Simulation summary

DFT-PBEsol run on Cr₅FeSe₃Te₃ in P3m1, biaxially strained by -0.5% in the (0001) plane finished: lattice parameter along the a axis = 3.819 Å, lattice constant c = 17.41 Å, D_calc = 7.065 g/cm3, nearest-neighbor distance averaged over all atoms = 2.602 Å, minimum first-shell distance around Se = 2.487 Å, longest Se–neighbour distance in the first coordination sphere = 2.625 Å